First-principles data

When SrCa5Sb4 (space group C2/m, No. 12) is calculated with r²SCAN+rVV10, the gap slope with pressure is -208 meV/GPa, the calculated gap slope with log volume is 5.46 eV, the calculated least direct gap slope with log volume is 3.62 eV and the hydrostatic bulk modulus is 26.2 GPa.